- RhCl(CO)2 adsorbed on Rh(111) precovered with 6.0 NH per nm², 1.01 nm² cell: RPBE//rev-vdW-DF2 (remark: the same calculation in rev-vdW-DF2 missed its lab check on clean surfaces; the layer rearranges into a higher form than its reference, and a lower one may exist) adsorption energy E_ads (negative = bound) -1.48 eV, E_ads − E_ads(clean surface), positive if weaker 0.44 eV
- SiCl2 adsorbed on amorphous Al2O3 with 7.2 OH per nm², coverage 0.90 per nm², intact: r²SCAN+rVV10 (remark: not checked against measurements; one small patch, and a learned potential made the glass; the surface is metastable, as it has a lower form; at best metastable, as a reacted form is lower in r2SCAN+rVV10; a bond of the surface opens) adsorption energy (negative if bound) -1.95 eV
- HexSH adsorbed on Mo(110), with half a layer of O in threefold hollows (2×1), intact molecule, surface coverage 0.89 nm^-2: rev-vdW-DF2 (remark: not checked against measurements; at best metastable, as a reacted form is lower in r2SCAN+rVV10) adsorption energy (negative if bound) -1.43 eV
- MgCp2 adsorbed on bare monoclinic HfO2(-111), intact molecule, surface coverage 0.76 nm^-2: r²SCAN+rVV10 (remark: not checked against measurements; partly dissociated, with a bond stretched by over 18%) adsorption energy (negative if bound) -2.22 eV
- Pt(MeCp)Me3 adsorbed on Si0.5Ge0.5(100)-(2×1), with one Cl on each dimer atom, intact molecule, surface coverage 0.82 nm^-2: HSE06-D3//r²SCAN+rVV10 (remark: not checked against measurements; one random arrangement of the alloy) adsorption energy (negative if bound) -0.57 eV
- Hf(MeCp)2Me(OMe) adsorbed on hydroxylated anatase TiO2(001), with 4.7 terminal OH per nm², intact molecule, surface coverage 0.39 nm^-2: ωB97M-V//r²SCAN+rVV10 (remark: not checked against measurements; the real surface's reconstruction is left out) adsorption energy (negative if bound) -1.22 eV
- Ru(acac)3 adsorbed on Ru(0001) precovered with 0.6 acac per nm², 1.59 nm² cell, acac: acetylacetonate: rev-vdW-DF2 (remark: this method missed its lab check on clean surfaces) adsorption energy E_ads (negative = bound) -3.18 eV, E_ads − E_ads(clean surface), positive if weaker -0.02 eV
- HI adsorbed on bare TiN(100), coverage 0.86 per nm², intact: vdW-DF2 (remark: the same calculation in r2SCAN+rVV10 missed its lab check; the program warned about an electronic state; at best metastable, as a reacted form is lower in r2SCAN+rVV10) adsorption energy (negative if bound) -0.31 eV
- SiHCl3/freestanding 1L-MoS2 with V_S in the top S plane at a concentration of 1 per 16 sites of that plane, intact molecule, surface coverage 0.72 nm^-2: ωB97M-V//r²SCAN+rVV10 (remark: not checked against measurements) adsorption energy (negative if bound) -0.52 eV
- SiH(NMe2)3 adsorbed on fluorinated monoclinic ZrO2(-111), with 18.0 F per nm², intact molecule, surface coverage 0.75 nm^-2: HSE06-D3//r²SCAN+rVV10 (remark: not checked against measurements; the surface is metastable, as it has a lower form) adsorption energy (negative if bound) -1.03 eV
- SiH4 on the Si-terminated tetragonal MoSi2(112) surface at an initial O coverage of 7.3 atoms/nm², simulation cell of 1.24 nm² in the surface plane: r²SCAN+rVV10//rev-vdW-DF2 (remark: the same calculation in rev-vdW-DF2 missed its lab check on clean surfaces; the surface itself rearranges; the layer rearranges into a lower form than its reference; the layer has a lower arrangement that the search missed; may include a further rebuilding of the surface) adsorption energy E_ads (negative = bound) -0.31 eV, E_ads − E_ads(clean surface), positive if weaker -0.09 eV
- CH3C(CH2)CH3 adsorbed on the Ir(111) surface: RPBE//rev-vdW-DF2 (remark: the same calculation in rev-vdW-DF2 missed its lab check) adsorption energy E_ads (negative = bound) -0.03 eV, formation energy with CH4(g) and H2(g) as reference states 3.65 eV
- dicobalt hexacarbonyl tert-butylacetylene adsorbed on a free sheet of graphene, intact molecule, surface coverage 0.77 nm^-2: RPBE-D3//r²SCAN+rVV10 (remark: not checked against measurements) adsorption energy (negative if bound) -0.73 eV
- AlMe3 adsorbed on bare Ge(100), with buckled dimers (p(2×2)), intact molecule, surface coverage 0.78 nm^-2: r²SCAN+rVV10 (remark: this method missed its lab check; counts from the monomer, though the vapour can be largely dimers; at best metastable, as a reacted form is lower in r2SCAN+rVV10) adsorption energy (negative if bound) -0.82 eV
- cyclo[C(CH2CH3)CH2CH2CH2CH]* on Al/Ir-terminated IrAl(110): RPBE//rev-vdW-DF2 (remark: the same calculation in rev-vdW-DF2 missed its lab check) adsorption energy E_ads (negative = bound) 0.20 eV, formation energy with CH4(g) and H2(g) as reference states 7.00 eV
- MgCp2 adsorbed on 4H-SiC(0001), with one OH on each top Si atom, coverage 1.02 per nm², intact: ωB97M-V//r²SCAN+rVV10 (remark: not checked against measurements; an idealized termination) adsorption energy (negative if bound) -0.56 eV